Calculated properties

Q: What does scattering in proportion to the density of states in r2SCAN with spin-orbit coupling give for Hf5Ir2Cu3AlSn4 (P1) (temperature: 300)?
A: The S (undoped, T = 300 K, τ⁻¹ ∝ DOS) is -406 μV/K.